First-principles data

a free-standing (001) film of 6 cation layers cut from polar orthorhombic (Pca21) HfO2, polar axis c, with 1 × (O replaced by 2 F) on each face per 26 Å² cell, faces named by its polarization as cut; r2SCAN+rVV10 (remark: not checked against measurements; the film left that phase as it relaxed, and what it became depends on the search); average bond length of 2-fold coordinated F at the positive polar surface: 2.08 angstrom; avg. Bader charge of F (CN = 2, +P surface): -0.74 e; average bond length of 2-fold coordinated O at the positive polar surface: 1.95 angstrom; avg. Bader charge of O (CN = 2, +P surface): -1.18 e; average bond length of 3-fold coordinated O at the positive polar surface: 2.13 angstrom; avg. Bader charge of O (CN = 3, +P surface): -1.33 e
a free-standing (111) film of 3 cation layers cut from polar orthorhombic (Pca21) ZrO2, polar axis c, with 4 × (O replaced by 2 F) on each face per 46 Å² cell; r2SCAN+rVV10 (remark: not checked against measurements; it may have no barrier to the lower form; only metastable); mean bond length of F bound to 2 cations (inside the film): 2.18 Å; mean Bader charge of F bound to 2 cations (inside the film): -0.81 e
a free-standing (100) film of 8 cation layers cut from rock salt (Fm-3m) MgO, 2×2 cell, with 4 HF taken up on each face per 35 Å² cell; r2SCAN+rVV10 (remark: not checked against measurements; it may have no barrier to the lower form; sensitive to the arrangement of H; only metastable); ⟨M–F⟩ bond length of 2-coordinated F at the lower-vacuum-level termination: 1.97 angstrom; mean Bader charge on F atoms coordinated by 2 cations on the lower-vacuum-level face: -0.86 e; ⟨M–F⟩ bond length of 4-coordinated F at the lower-vacuum-level termination: 2.10 angstrom; mean Bader charge on F atoms coordinated by 4 cations on the lower-vacuum-level face: -0.90 e; ⟨M–F⟩ bond length of 5-coordinated F at the lower-vacuum-level termination: 2.14 angstrom; mean Bader charge on F atoms coordinated by 5 cations on the lower-vacuum-level face: -0.91 e
vacuum-separated Hf0.5Zr0.5O2 (001) slab containing 6 cation planes and constructed from the non-centrosymmetric orthorhombic structure (space group Pca2_1), polarization along c, alternating Hf and Zr planes, 1 F⁻ adsorbed on the positive surface and as many O replaced by F on the negative surface per 26 Å² cell; r2SCAN+rVV10 (remark: not checked against measurements); mean bond length of fluorine with 2 cation neighbours on the negatively polarised face: 2.14 angstrom; ⟨q_Bader⟩ of F bound to 2 cations at the P− face: -0.77 e; mean bond length of oxygen with 2 cation neighbours on the negatively polarised face: 1.98 angstrom; ⟨q_Bader⟩ of O bound to 2 cations at the P− face: -1.20 e; mean bond length of oxygen with 3 cation neighbours on the negatively polarised face: 2.17 angstrom; ⟨q_Bader⟩ of O bound to 3 cations at the P− face: -1.35 e